DFT results

Cu3SiS4 [Pmn21]; r²SCAN; states at the Fermi level 0.63 per eV per atom
Rh<sub>2</sub>AgSn [Fm-3m]; r²SCAN; states at the Fermi level 0.40 per eV per atom
Y4TeSeS2 [No. 10]; r²SCAN; states at the Fermi level 0.30 per eV per atom
Y<sub>2</sub>Zr<sub>4</sub>Ga<sub>3</sub>C<sub>3</sub> [C2/c]; r²SCAN; states at the Fermi level 0.32 per eV per atom
WMoRh [I4mm]; r²SCAN; states at the Fermi level 0.39 per eV per atom
Ba<sub>8</sub>Ag<sub>2</sub>In<sub>3</sub> [Cmmm]; r²SCAN; states at the Fermi level 0.90 per eV per atom
HfAuGa<sub>2</sub> [P4/mmm]; r²SCAN; states at the Fermi level 0.32 per eV per atom
CaNi<sub>5</sub>Si<sub>2</sub> [Immm]; r²SCAN; states at the Fermi level 0.51 per eV per atom
Bi2In3O8 [C2/m]; r²SCAN; states at the Fermi level 0.33 per eV per atom
Rh<sub>2</sub>CuSi [Fm-3m]; r²SCAN; states at the Fermi level 0.34 per eV per atom
Ru<sub>2</sub>NbAl [Fm-3m]; r²SCAN; states at the Fermi level 0.035 per eV per atom
MnZn<sub>2</sub>Ga [I4/mmm]; r²SCAN; states at the Fermi level 0.41 per eV per atom
MgAu<sub>14</sub>Zn [P4/mmm]; r²SCAN; states at the Fermi level 0.29 per eV per atom
La<sub>2</sub>TiPd<sub>9</sub> [P4/mmm]; r²SCAN; states at the Fermi level 0.26 per eV per atom
V<sub>4</sub>Ga<sub>2</sub>C [Fd-3m]; r²SCAN; states at the Fermi level 0.36 per eV per atom
Y<sub>2</sub>PtCu<sub>3</sub>Ga<sub>4</sub> [P-4m2]; r²SCAN; states at the Fermi level 0.46 per eV per atom
Sc<sub>3</sub>Ni<sub>2</sub>Al [Fd-3m]; r²SCAN; states at the Fermi level 0.69 per eV per atom
Y<sub>3</sub>Sc<sub>4</sub>Pd<sub>4</sub> [Immm]; r²SCAN; states at the Fermi level 0.96 per eV per atom
Mg2Pd4Au3 [C2/m]; r²SCAN; states at the Fermi level 0.27 per eV per atom
La<sub>2</sub>Co<sub>7</sub> [P6<sub>3</sub>/mmc]; r²SCAN; states at the Fermi level 1.00 per eV per atom
CaFeAl<sub>11</sub> [C2/m]; r²SCAN; states at the Fermi level 0.41 per eV per atom
CaSc<sub>5</sub>In<sub>3</sub> [P6<sub>3</sub>/mcm]; r²SCAN; states at the Fermi level 0.67 per eV per atom
Fe14CoGa [Cmmm]; r²SCAN; states at the Fermi level 0.45 per eV per atom
Ca<sub>2</sub>LaAg<sub>3</sub> [P4/mmm]; r²SCAN; states at the Fermi level 0.83 per eV per atom